Computed values

LuBiSn₂O₇ (space group Fd3̄m), statistically disordered mixed crystal
functional: r2SCAN
remark: The cell didn't keep the structure that is given, since the atoms of one kind of site moved 0.22 Å together, so its values are those of a distorted form
mean Lu–O bond distance in the given structure: 2.44 Å
mean Bi–O bond distance in the given structure: 2.54 Å

YZn₃(101) surface (space group Pnma), Zn-terminated, with Y beneath
functional: r2SCAN
direction-averaged surface stress (tensile positive): 0.6 N/m

CdBe₂Se₃ (space group Fdd2), H interstitial (Hᵢ)
functional: r²SCAN with HSE06 band edges
(−1/+1) defect level above the top of the valence band: 1.50 eV
(−1/+1) defect level below the bottom of the conduction band: 1.85 eV

HfSiO₄ (space group I4₁/amd), Ti-Si pair (Ti_Hf–Si_Hf)
functional: HSE06
remark: the host may rearrange around Si_Hf–Ti_Hf(+2); the host may rearrange around Si_Hf(+2)
binding energy of the complex (Si_Hf•• + Ti_Hf× -> (Si_Hf–Ti_Hf)••, > 0 is attractive): 0.43 eV